Formula, Functional, Thermal ionisation energy of the first trapped electron [eV], First-electron optical trap depth [eV], EB [eV]
lone Sn in HfO2 at Δμ(O) = −1 eV, "VASP (HSE06 single points, Freysoldt)", 0.770, 1.93, 0.000